ZrB2 (space group #191), Ir dopant on a B site, rich limits from the elemental reference phases or the onset of spontaneous vacancy formation, neglecting secondary compound phases by RPBE on r2SCAN geometries (remark: not checked against measurements; may not be converged with the cell's size) => solution energy of Ir under Zr-rich conditions, relative to bulk Ir 2.87 eV, solution energy of Ir under B-rich conditions, relative to bulk Ir 4.36 eV
polar orthorhombic (space group No. 29) ZrO2 co-substituted with Y (3.12% of cation sites) and Gd (3.12% of cation sites) plus compensating O-site vacancies (1.56% of O sites), zero pressure, single Zr30YGdO63 SQS realization, uniform (no nucleation or domain walls) switching through the tetragonal phase by r2SCAN+rVV10 (remark: this method missed its lab check; real films switch at far lower fields) => Ec,int from the path's maximum slope, forward direction 7.7 MV/cm, intrinsic coercive field from the maximum slope of the switching path, backward 5.4 MV/cm
the aqueous cleavage of the Si-H bond of SiF3-H by OH⁻ with N(CH3)4⁺, 3 further explicit waters, etchant at 1 mol/L, its parts already together, associative path by r2SCAN-D4/SMD//B3LYP-D4 (remark: this method missed its lab check; the change with temperature is unreliable; another path, with a much lower barrier, may be taken instead) => log10 of the Eyring rate constant per bond (s⁻¹) at 80 °C and 1 M preassociated etchant 0.6
monoclinic ZrO2 (space group #14), defect pair of a Cl dopant on an O site and a Sc dopant on a Zr site, charge +1, spin 1/2, on the O site with 3 Zr at a mean 2.09 Å, about C1 symmetry, nucleus: O with 3 Zr at 2.04 to 2.17 Å, 2.65 Å from the atom with the most spin by HSE06 (remark: this charge is never the stable one) => isotropic hyperfine interaction with the oxygen-17 nucleus -9.14 MHz, anisotropic part b of the ¹⁷O hyperfine interaction (A∥ = a_iso + 2b) -8.45 MHz, eQV_zz/h at the ¹⁷O nucleus -0.86 MHz, asymmetry parameter η 0.53, spin density integrated over the atom's Voronoi cell 0.048 electrons, atomic s spin population ρs (PAW sphere) 0.001 electrons
(0001) surface of β-Si3N4 with NH2 and NH coverages of 6.0 and 6.0 nm⁻², N atom (in C12H29N3Ta; bonded to 2 C and Ta; one of 2 alike) of the adsorbed product of the step N-H* + Ta(NtBu)(NEt2)3 → N-Ta(NtBu)(NEt2)2* + HNEt2, coverage = 0.67/nm2 by HSE06 ΔSCF on r2SCAN+rVV10 geometries (remark: not checked against measurements; the product may have lower forms) => N 1s core-electron binding-energy shift compared with N bonded to 2 C and Ta in isolated gas-phase Ta(NtBu)(NEt2)3 -0.78 eV
amorphous indium gallium zinc oxide with an atomic ratio of In:Ga:Zn = 1:2:1, O atom (bonded to 1 In, 1 Ga and 2 Zn at 1.88 to 2.32 Å) (the lower in coupling of 2 such), quenched structure 5, no defects by LAK on r2SCAN geometries (remark: such values missed their lab check; a learned potential made the glass) => ¹⁷O QCC (C_Q) -2.58 MHz
atomic H adsorbed on Ni/Si-terminated NiSi(111) precovered with 2.6 H per nm², 1.16 nm² cell by rev-vdW-DF2 (remark: this method missed its lab check on clean surfaces) => formation energy E_f with respect to gaseous H2 -0.22 eV, ΔΔE_ads vs. clean surface (positive = weaker binding) 0.39 eV
wurtzite GaN, defect pair of an In dopant on a Ga site and a vacant Ga site, total spin moment of 1 μB in the -2 charge state and 0 μB in the -3 charge state by HISS (remark: such values missed their lab check) => vertical transition energy for radiative electron capture, initial charge state -2 0.68 eV, E_abs for electron photoemission to the conduction band from q = -3 (vertical) 2.04 eV, vertical photoluminescence energy for hole capture at charge -3 2.02 eV, vertical valence-band-to-defect transition energy, initial charge -2 3.38 eV